Mg2AgGaSe4 (space group I-42m), (100) surface, 11.9 Å film; DFT-r2SCAN; VBM depth below vacuum: 6.11 eV
Al<sub>5</sub>As<sub>5</sub>InSb (space group Cm), neutral vacancy on the arsenic sublattice (V<sub>As</sub>) (site 1 of 5), relative to the pure elements, supercell of 36 atoms; DFT (LDA) (remark: doubtful: it includes the strain energy of another functional's geometry); formation energy E<sub>f</sub>: 3.64 eV
Pb<sub>7</sub>Pd<sub>7</sub>Sn (space group Pm); PET-MAD-S 1.6 (machine-learned potential); ΔH<sub>f</sub>: -0.30 eV/atom
GaAl7Sb7As (space group Pmm2); DFT-PBEsol; cell volume per atom: 28.4 Å³ per atom
ScFeCo2Sb2 (space group Pmn21); DFT (LDA); density of states N(E) averaged over approximately E<sub>F</sub> ± 0.4 eV: 0.550 states/eV per atom; spin polarisation in the vicinity of the Fermi level: 30.52 %; maximum atom-resolved spin moment: 2.534 μB
As<sub>3</sub>B<sub>5</sub>Sb<sub>2</sub>(100) surface (space group C2), d<sub>slab</sub> = 15.7 Å; DFT-PBEsol; VBM depth below vacuum: 5.28 eV
FrCdI3 (space group C2/m), (110) surface, 17.4 Å film; DFT-HSE06; average nearest-neighbor distance ⟨d<sub>NN</sub>⟩: 3.021 Å; film thickness (nucleus to nucleus): 16.59 Å; separation of the closest pair of atoms: 2.711 Å
La<sub>5</sub>PSe<sub>4</sub> (space group I4/mmm); DFT-r2SCAN; ΔH<sub>f</sub>: -2.20 eV/atom
BaP<sub>2</sub>Pt (space group P2/m), copper on the platinum site (Cu<sub>Pt</sub>), 1/8 substitution; PET-OMat-S (machine-learned potential); ΔE<sub>sub</sub>: 1.64 eV
Al<sub>2</sub>CuGaIr<sub>4</sub> (space group Fmm2); DFT-HSE06; calculated band-gap energy: 0.00 eV
Ca<sub>3</sub>CuRh (space group Pmmn); DFT-r2SCAN (remark: doubtful); density of states N(E) averaged over approximately E<sub>F</sub> ± 0.2 eV: 0.506 states/eV per atom
rubidium iodate (RbIO<sub>3</sub>) (space group Pmn2<sub>1</sub>); DFT (LDA) (remark: doubtful: it includes the strain energy of another functional's geometry); ΔH<sub>f</sub>: -1.12 eV/atom
S<sub>5</sub>Se<sub>2</sub>TeZr<sub>4</sub> (space group Cm); HSE06+D3(BJ); calculated band-gap energy: 0.94 eV
FeIr3 (space group Pm-3m); PBEsol+DMFT; largest long-lived d-shell local moment in the paramagnetic state: 0.763 μB; largest instantaneous d-shell magnetic moment: 2.017 μB
MgPd<sub>8</sub>Pt<sub>2</sub> (space group P-1); DFT-r2SCAN; density of states N(E) averaged over approximately E<sub>F</sub> ± 0.4 eV: 1.227 states/eV per atom
InAl2N3 (space group R3), neutral Al vacancy (site 2 of 2), 24-atom cell, from the pure elements; MACE-MPA-0 (machine-learned potential); formation energy E<sub>f</sub>: 8.81 eV
RuTa<sub>6</sub>W<sub>5</sub> (space group Immm), neutral ruthenium antisite on the tungsten site (Ru<sub>W</sub>) (site 3 of 3), relative to the pure elements, supercell of 24 atoms; DFT-PBEsol (remark: doubtful: it relaxed to a cell whose proportions differ from the given one's by over 8%); formation energy E<sub>f</sub>: -0.74 eV
Sn3SiGe4 (space group Amm2), neutral Ge vacancy (site 3 of 3), 32-atom cell; DFT-r2SCAN; average displacement of first-nearest-neighbor atoms away from the defect site: -0.661 Å; maximum atomic displacement in the host lattice: 2.539 Å
trigonal Na3InCl6 (space group P-31c), (0001) surface, 18.5 Å film; HSE12s; calculated smallest direct gap: 5.315 eV
AgAl<sub>4</sub>Co<sub>2</sub>Ir(11-20) surface (space group R-3m), d<sub>slab</sub> = 4.2 Å; DFT-HSE06; density of states N(E) averaged over approximately E<sub>F</sub> ± 0.2 eV: 0.576 states/eV per atom
barium nitride hydride (Ba<sub>2</sub>NH) (space group P-3m1); DFT-r2SCAN; C44: 15.87 GPa; Poisson's ratio (Voigt–Reuss–Hill average): 0.269; longitudinal acoustic velocity (polycrystalline average): 3.335 km s⁻¹; transverse acoustic velocity v<sub>T</sub> in polycrystalline form: 1.876 km s⁻¹; Debye characteristic temperature from elastic data: 218.4 K
TaW<sub>7</sub> (space group P-4m2); EAM (force field); K<sub>0</sub>: 259 GPa
As<sub>2</sub>Bi<sub>3</sub>Ca<sub>3</sub>PS<sub>2</sub>Se (space group P1); DFT-r2SCAN; transverse acoustic velocity v<sub>T</sub> in polycrystalline form: 2.434 km s⁻¹; Debye characteristic temperature from elastic data: 271.2 K
Cd<sub>3</sub>S<sub>2</sub>Te<sub>3</sub>Zn<sub>2</sub>(11-20) surface (space group R3m), d<sub>slab</sub> = 6.4 Å; DFT-PBEsol; calculated smallest direct gap: 1.669 eV
AgSbS2 (space group Pnma), (100) surface, 9.3 Å film; DFT-HSE06; average nearest-neighbor distance ⟨d<sub>NN</sub>⟩: 2.501 Å; film thickness (nucleus to nucleus): 7.682 Å; separation of the closest pair of atoms: 2.399 Å
GaLa<sub>4</sub>Sn<sub>3</sub> (space group Pmm2), lead on the gallium site (Pb<sub>Ga</sub>), 1/4 substitution; DFT-r2SCAN; density of states N(E) averaged over approximately E<sub>F</sub> ± 0.4 eV: 0.756 states/eV per atom
AsMn<sub>2</sub>Sb(11-20) surface (space group P-6m2), d<sub>slab</sub> = 3.7 Å; DFT-r2SCAN; magnetic moment per atom: 1.95 Bohr magnetons per atom
gallium(III) selenide (Ga<sub>2</sub>Se<sub>3</sub>) (space group C2/m), freestanding sheet, 1L nanosheet; TASK; conduction band minimum below the vacuum level: 3.26 eV
Co<sub>5</sub>Cu<sub>2</sub>(100) surface (space group Immm), d<sub>slab</sub> = 6.2 Å; DFT-PBEsol; magnetic moment per atom: 1.26 Bohr magnetons per atom
MgSe<sub>3</sub>TeZn<sub>3</sub>(11-20) surface (space group R3m), d<sub>slab</sub> = 4.1 Å; HISS+SOC; calculated band-gap energy: 3.75 eV
CuInO<sub>6</sub>Si<sub>2</sub> (space group R3), cadmium on the copper site (Cd<sub>Cu</sub>), 1/4 substitution; DFT-HSE06; calculated occupied-unoccupied gap: 0.000 eV
Mg<sub>2</sub>O<sub>3</sub>Zn(010) surface (space group Cmmm), d<sub>slab</sub> = 6.4 Å; WC; calculated smallest direct gap: 2.927 eV